First-principles data

K₂NbVS₄ in P6̄m2 / GGA-PBEsol (remark: doubtful: the gap is so narrow that the bands may be inverted) / mean electron effective mass: 0.88 electron masses
CaLiSeF in P4/nmm / GGA-PBEsol / bulk modulus: 55 GPa